DFT results

* monoclinic ZrO2 in P2_1/c, Ga_Zr–C_O, charge 0, spin 1/2, on the O site with 3 Zr at a mean 2.09 Å, about C1 symmetry, nucleus: Zr with 7 O at 2.04 to 2.35 Å, 3.32 Å from the atom with the most spin: DD-PBE0 on HSE06 geometries (remark: this charge is never the stable one; the isotropic part is numerically unsure by about 3 MHz; the isotropic part lacks core polarization) ⁹¹Zr Fermi contact term A_iso -8.01 MHz